Computed values

At the SevenNet-l3i5 (machine-learned potential) level, Cd2HgS2Se (space group Cmc21) shows an atomic volume of 27.7 Å^3/atom.

At the PET-OMAD-S (machine-learned potential) level, Rb2KOCl (space group Cmcm) shows an atomic volume of 28.5 Å^3/atom.